| formula | system | theory | remark | result |
|---|---|---|---|---|
| a free-standing (001) film of 6 cation layers cut from monoclinic (P21/c) HfO2 | with 2 × (O added as a peroxide) on each face per 26 Å² cell | r²SCAN+rVV10 | not checked against measurements | layer-resolved ECoN averaged over both slab faces, cation layer 1 from the surface 6.6; layer-resolved ECoN averaged over both slab faces, cation layer 2 from the surface 6.5; layer-resolved ECoN averaged over both slab faces, cation layer 3 from the surface 6.6 |
| amorphous Ga-Zn-O with Ga:Zn = 1:2 | O atom (neighbours Ga at 1.81 Å (which has 4 O), Zn at 1.93 Å (4 O), Zn at 1.95 Å (4 O); 3.37 Å from the defect) at an O vacancy holding one H (charge -1; as H on metal; the missing O was bonded to 2 Ga and 1 Zn; nearest metals Zn at 1.6 Å, Ga at 1.8 Å, Zn at 3.0 Å, Ga at 3.2 Å and Zn at 3.3 Å) | r2SCAN | such values missed their lab check; a learned potential made the glass; metals trap two of the electrons, and in HSE06 such forms are almost never as stable as charge +1 | C_Q (e²qQ/h) of ¹⁷O 5.71 MHz; quadrupolar asymmetry 0.23 |
| surface reaction CF₃C(O)CC(CF₃)O_ads → CF₂C(O)CC(CF₃)O_ads + F_ads on single-crystal Ir(211) | - | rev-vdW-DF2 | not checked against measurements | ΔE_rxn (species adsorbed separately) -0.31 eV |
| ZrCl(NH₂)₂⁻ + NH₂ dissociation channel of gas-phase ZrCl(NH₂)₃⁻ | - | ωB97M-V//ωB97X-D3(BJ) | not checked against measurements; the ion is at best metastable; a dipole-bound anion wouldn't show in this basis | ΔE of dissociation at 0 K 3.70 eV |
| gaseous SiOF2⁺ | doublet, cation of: difluorooxosilicon | ωB97X-D3(BJ) | - | zero-point vibrational energy (ZPVE) 0.251 eV |
| Al on Se's site in free-standing monolayer 2H-MoSe2 | - | r²SCAN+rVV10 | a lower bound, as the guest's own compounds aren't counted; not checked against measurements | ΔEf, neutral charge state, Mo-rich, Al supplied by fcc Al 2.42 eV; ΔEf, neutral charge state, Se-rich, Al supplied by fcc Al 3.44 eV |
| MoSe₂/WSe₂/MoSe₂ trilayer with AbA BcB AbA stacking (bottom to top) | bottom-up stacking notation, uppercase anions, strained into a commensurate 1×1 cell | optB86b-vdW | not checked against measurements | lattice constant 3.293 Å; areal binding energy per interlayer interface 24.74 meV/Å^2; electrostatic potential jump from the vacuum below to the vacuum above 0.0 mV; out-of-plane 2D polarization (positive upward) 0.000 pC/m |
| polar orthorhombic (Pca21) Hf0.5Zr0.5O2 with Ca on 3.12% of the cation sites and compensating vacancies on 1.56% of the O sites | clamped to the polar phase's (111) plane at +3% biaxial strain, in its own lowest orientation, one quasi-random Zr16Hf15CaO63 cell | r²SCAN+rVV10 | - | effective coordination number of Ca 5.9; mean bond length of calcium atoms 2.327 Å; effective coordination number of Hf 6.5; mean bond length of hafnium atoms 2.137 Å; effective coordination number of Zr 6.4; mean bond length of zirconium atoms 2.152 Å |